Calculated properties

We ran rev-vdW-DF2//r²SCAN+rVV10 on the reaction (O)2Ti(NMe2)2* + H2O → (O)2Ti(NMe2)(OH)* + HNMe2 (co-reactant's ligand exchange; following O-H* + Ti(NMe2)4 → O-Ti(NMe2)3* + HNMe2 and then O-H* + O-Ti(NMe2)3* → (O)2Ti(NMe2)2* + HNMe2; the grafted Ti is bonded to two O of the surface) on hydroxylated anatase TiO2(001), with 4.7 terminal OH per nm² (1.28 nm² cell) (remark: r2SCAN+rVV10 missed its lab check on barriers; the starting fragment isn't quite the equation's) and found that its ΔETS with reactants at infinite separation as reference is -0.10 eV, its activation energy of the reverse step, largest rise from a minimum to a saddle is 0.97 eV and its overall energy barrier including desorption (largest rise from any state to a later one) is 0.84 eV. We ran HSE06-D3(BJ)//r²SCAN+rVV10 on the reaction C3H8(g) → CH(CH3)2* + H* (dissociative adsorption; CH(CH3)2 goes to the In adatom and H to the In rest atom) at an adatom and the nearest rest atom (bare In and bare In) on clean InN(0001)-2×2 with In adatoms (1.30 nm² cell) (remark: r2SCAN+rVV10 missed its lab check on barriers; the path was followed in a higher electronic state) and found that its ΔETS with reactants at infinite separation as reference is 1.35 eV and its reverse barrier is 1.51 eV. When the reaction Si-H + H2 → Si-H + H2 of one molecule with one Si-H bond in amorphous hydrogenated silicon-rich nitride (SiN:H) with 13 atomic percent hydrogen (simulation cell Si₅₂N₅₆H₁₆) (attacked site SiH_1N_1Si_2, representative 1.49 Å bond, leaving H bound to 1 Si) is calculated with PBE0-D3(BJ) on r²SCAN+rVV10 geometries (remark: barely checked against measurements; the glass is a bond-switching model; other bonds change too; probably about 0.2 eV too low, to judge by coupled cluster on molecules), the ETS (vs. free gas + empty glass) is 2.43 eV and the ETS − E(lowest state of the molecule beside the bond) is 2.16 eV. When the reaction B-O + H2 → B-H + H-O of one molecule with one B-O bond in Si₃₀B₈O₇₂ model of borosilicate glass with four B for every 15 Si (at one 1.37 Å bond chosen for a low-energy saddle point, where the B under attack has 3 O neighbours and the leaving O has 1 B and 1 Si, its other bond lying at 124° to this one) is calculated with PBE0-D3(BJ) on r²SCAN+rVV10 geometries (remark: barely checked against measurements; the glass is a bond-switching model; probably about 0.2 eV too low, to judge by coupled cluster on molecules), the ETS (vs. free gas + empty glass) is 1.74 eV and the ETS − E(lowest state of the molecule beside the bond) is 1.82 eV. We ran rev-vdW-DF2 on r²SCAN+rVV10 geometries on the reaction Si-CH3 + CH3OH → Si-OCH3 + CH4 of one molecule with one Si-CH3 bond in hydrogenated amorphous silicon carbide (SiC:H) with 42% H (modelled as Si40C44H60) (at one 1.85 Å bond picked for a low transition state, with the attacked Si bonded to 4 C, and the leaving C to 3 H and 1 Si at angles of 105°, 111° and 116° to the bond) (remark: barely checked against measurements; the glass is a bond-switching model; probably about 0.2 eV too low, to judge by coupled cluster on molecules) and found that its ETS (vs. free gas + empty glass) is 1.61 eV and its ETS − E(lowest state of the molecule beside the bond) is 1.39 eV. When the reaction As-As + H2 → As-H + H-As of one molecule with one As-As bond in As₂Se₃ with an amorphous structure (arithmetic mean across 2 typical bonds) is calculated with rev-vdW-DF2 on r²SCAN+rVV10 geometries (remark: barely checked against measurements; a learned potential made the glass; probably about 0.2 eV too low, to judge by coupled cluster on molecules; many such bonds gave no path), the ETS (vs. free gas + empty glass) is 1.71 eV and the ETS − E(lowest state of the molecule beside the bond) is 1.58 eV. We ran r²SCAN on r²SCAN+rVV10 geometries on the reaction Si-C + H2S → Si-SH + H-C of one molecule with one Si-C bond in H-containing amorphous SiOCN (11 at.% H, simulated as Si₄₀O₄₀N₁₈C₁₀H₁₄) (reacting bond 1.98 Å, picked for a low TS and a low product, attacked Si CN = 2 O + 1 N + 1 C, leaving C CN = 2 H + 2 Si, angles to the bond 97°/109°/140°) (remark: barely checked against measurements; the glass is a bond-switching model; probably about 0.2 eV too low, to judge by coupled cluster on molecules; includes a lasting rearrangement of the glass) and found that its ETS (vs. free gas + empty glass) is 1.52 eV. We ran ωB97M-V//r²SCAN+rVV10 on the reaction O-GaEt2* + O3 → O-GaEt(CH2CH2-OOOH)* (oxidant's insertion; following O-H* + GaEt3 → O-GaEt2* + C2H6; the grafted Ga is bonded to one O and one OH of the surface) on α-cristobalite SiO2(101) with 4.9 single silanols per nm² (1.63 nm² cell) (remark: not checked against measurements; a higher saddle may lie on the way; a lower path may exist; one determinant describes ozone poorly) and found that its ΔETS with reactants at infinite separation as reference is 0.40 eV and its reverse barrier is 2.86 eV. When the reaction Ta-O + HCl → Ta-Cl + H-O of one molecule with one Ta-O bond in Ta₂O₅ with an amorphous structure (lowest value found among bonds of this type) is calculated with r²SCAN+rVV10 (remark: barely checked against measurements; a learned potential made the glass; probably about 0.2 eV too low, to judge by coupled cluster on molecules; the search is unsure in glasses with a metal; the molecule may have easier ways to react; the attacked bond doesn't fully break; a higher saddle may lie on the way), the ETS (vs. free gas + empty glass) is 0.29 eV. When the reaction Zr-O + NH3 → Zr-NH2 + H-O of one molecule with one Zr-O bond in amorphous Zr2Al2O7 (at one 2.02 Å bond picked as typical, with the attacked Zr bonded to 7 O, and the leaving O to 1 Al and 2 Zr at angles of 106° and 121° to the bond) is calculated with r²SCAN+rVV10 (remark: barely checked against measurements; a learned potential made the glass; other bonds change too; probably about 0.2 eV too low, to judge by coupled cluster on molecules; the search is unsure in glasses with a metal; the attacked bond doesn't fully break; includes a lasting rearrangement of the glass), the ETS (vs. free gas + empty glass) is 3.28 eV. We ran r²SCAN on r²SCAN+rVV10 geometries on the reaction Si-O + HCl → Si-Cl + H-O of one molecule with one Si-O bond in amorphous SiOₓ with x = 1.5 (modelled as Si44O66) (at one 1.66 Å bond picked for a low transition state, with the attacked Si bonded to 2 O and 2 Si, and the leaving O to 2 Si at an angle of 145° to the bond) (remark: barely checked against measurements; the glass is a bond-switching model; probably about 0.2 eV too low, to judge by coupled cluster on molecules) and found that its ETS (vs. free gas + empty glass) is 0.51 eV and its ETS − E(lowest state of the molecule beside the bond) is 0.65 eV. When the reaction O-H* + InMe3 → O-InMe2* + CH4 (first ligand exchange) on hydroxylated wz-ZnO(101̄0) surface bearing 3.0 terminal and 3.0 bridging OH plus 3.0 H₂O per nm² (1.34 nm² surface cell) is calculated with HSE06-D3(BJ)//r²SCAN+rVV10 (remark: r2SCAN+rVV10 missed its lab check on barriers), the ΔETS with reactants at infinite separation as reference is -0.35 eV and the reverse reaction barrier relative to the adsorbed product state is 1.94 eV. We ran r²SCAN+rVV10 on the reaction Si-OH + H2S → Si-SH + H2O of one molecule with one Si-OH bond in OH-containing amorphous SiO₂ (OH/Si molar ratio 1/6, cell composition Si₃₆O₇₅H₆) (local geometry of one 1.61 Å bond selected for an energetically low transition state: target Si linked to 4 O, outgoing O to 1 H and 1 Si at 125° relative to the reacting bond) (remark: barely checked against measurements; the glass is a bond-switching model; probably about 0.2 eV too low, to judge by coupled cluster on molecules; the highest of 2 saddles) and found that its ETS (vs. free gas + empty glass) is 1.23 eV and its ETS − E(lowest state of the molecule beside the bond) is 1.66 eV. When the reaction Si-O + H2S → Si-SH + H-O of one molecule with one Si-O bond in amorphous fluorinated silicon oxide (SiOF) with 7 at.% fluorine (simulation cell Si₃₆F₈O₆₈) (scission of a representative 1.62 Å bond, with 4 O around the attacked silicon and 2 Si subtending 142° at the leaving oxygen) is calculated with r²SCAN on r²SCAN+rVV10 geometries (remark: barely checked against measurements; the glass is a bond-switching model; probably about 0.2 eV too low, to judge by coupled cluster on molecules), the ETS (vs. free gas + empty glass) is 2.52 eV and the ETS − E(lowest state of the molecule beside the bond) is 2.69 eV. We ran PBE0-D3(BJ) on r²SCAN+rVV10 geometries on the reaction Sn-O + CH3OH → Sn-OCH3 + H-O of one molecule with one Sn-O bond in SnO₂ with an amorphous structure (local geometry of one site selected for a low transition state: Sn–O 1.93 Å, Sn–O–Sn 141°, 5 O nearest neighbours at the attacked Sn, 2 Sn at the leaving O) (remark: barely checked against measurements; a learned potential made the glass; other bonds change too; probably about 0.2 eV too low, to judge by coupled cluster on molecules; the search is unsure in glasses with a metal; the attacked bond doesn't fully break) and found that its ETS (vs. free gas + empty glass) is 1.18 eV and its ETS − E(lowest state of the molecule beside the bond) is 0.62 eV. When the reaction Mg-O + HF → Mg-F + H-O of one molecule with one Mg-O bond in MgAl₂O₄ with an amorphous structure (site: one bond selected for low TS energy, length: 2.01 Å, attacked Mg neighbours: 5 O, leaving O neighbours: 2 Al + 1 Mg, angles to the bond at O: 98°, 151°) is calculated with rev-vdW-DF2 on r²SCAN+rVV10 geometries (remark: barely checked against measurements; a learned potential made the glass; probably about 0.2 eV too low, to judge by coupled cluster on molecules; the search is unsure in glasses with a metal; the attacked bond doesn't fully break), the ETS (vs. free gas + empty glass) is -0.36 eV.